Computed values

At the HSE06+D3 level, Mn2Te2Se in P6_3/mmc, #194 (remark: the magnetic order is undecided) shows a site magnetic moment (max.) of 4.27 Bohr magnetons, a magnetization of 0.83 T and a ferromagnetic stabilization energy relative to the lowest competing magnetic order of 31 meV per magnetic atom.

At the r2SCAN+rVV10 level, Ni3Bi4S9 in C2/m, #12 shows a site magnetic moment (max.) of 1.37 Bohr magnetons, a magnetization of 0.00 T and a ferromagnetic stabilization energy relative to the lowest competing magnetic order of -74 meV per magnetic atom.